First-principles data

r²SCAN on HSE06 geometries gives a complex of H at an interstitial site and H at an interstitial site (H<sub>i</sub>–H<sub>i</sub>) in m-zirconium oxide (charge -1, spin 1/2, about C1 symmetry, nucleus: Zr with 7 O at 2.08 to 2.26 Å, 3.24 Å from the atom with the most spin) (remark: hardly checked against measurements for such a metal; this charge is never the stable one; the orbital term is left out, and may be large; the isotropic part lacks core polarization; in a test radical the isotropic part was over 25% off the all-electron value) an axial hyperfine parameter b of ⁹¹Zr (defined by A∥ = a + 2b) of -4.90 MHz.